r2SCAN+rVV10 gives SiF4 adsorbed on a free monolayer of WS2 (coverage 0.72 per nm², intact) a minimum non-bonding separation of adsorbate Si from surface S of 3.46 Å and a largest adsorption-induced change in Si-F bond length of 0.002 Å.